First-principles data

sphalerite-type cadmium telluride, under uniaxial strain of -0.8% in the [110] direction | MS2 | energy relative to the unstrained cell: -0.108 meV/atom | uniaxial stress, positive in tension: -0.322 GPa
WMo2Se2Te4 (space group P3m1), ε_biax = +2% in the (0001) plane, all other strains zero | r2SCAN+rVV10 | energy relative to the unstrained cell: 10.58 meV/atom | mean in-plane stress, positive in tension: 3.310 GPa